Simulation summary

DFT-LDA gives Li2HfO3 [C2/c] an electron effective mass m* of 0.63 m₀.
GGA-PBE gives LiAlIr4O8 [F-43m] an electron effective mass m* of 0.55 m₀.
GGA-PBE gives triclinic Al<sub>2</sub>TaNbN<sub>4</sub>O<sub>2</sub> [P1] (biaxially strained by +2% in the (001) plane) an electron effective mass m* of 2.58 m₀.
r2SCAN meta-GGA predicts that SrZrO3 [Pnma] (-3% uniaxial strain along [010], other dimensions held) has an electron effective mass m* of 0.68 m₀.
GGA-PBE predicts that trigonal Zn<sub>4</sub>Se<sub>3</sub>Te [P3m1] has an electron effective mass m* of 0.08 m₀.
GGA-PBE predicts that orthorhombic Ba<sub>2</sub>ZrTiO<sub>6</sub> [Pmm2] (external pressure of 6 GPa) (remark: doubtful) has an electron effective mass m* of 0.90 m₀.
PBE+D3(BJ) predicts that Mo2TeS3 [Cm] (+3% uniaxial strain along [001], other dimensions held) has an electron effective mass m* of 0.64 m₀.
r2SCAN+D3(BJ) gives NbOCl3 [P-421m] (+1.2% uniaxial strain along [100]) (remark: doubtful: the differences between the cells may be largely numerical noise or rounding) an electron effective mass m* of 6.96 m₀.
rSCAN gives rhombohedral Ge<sub>7</sub>Si<sub>3</sub> [R3m] (external pressure of 2 GPa) an electron effective mass m* of 0.25 m₀.
PBE+D3(BJ) predicts that Sb2Se3 [Pnma] (-4.5% uniaxial strain along [001], other dimensions held) (remark: doubtful: the k-points may have missed a band edge, or a crossing of bands) has an electron effective mass m* of 0.14 m₀. Measurements on unstrained Sb2Se3 (Pnma) find an electron mass of 2.2 m_e.
PBE+U predicts that rhombohedral Li<sub>2</sub>HfMoO<sub>6</sub> [R-3] has an electron effective mass m* of 0.66 m₀.
GGA-PBE gives Ge2Sb2S5 [P-3m1] an electron effective mass m* of 0.22 m₀.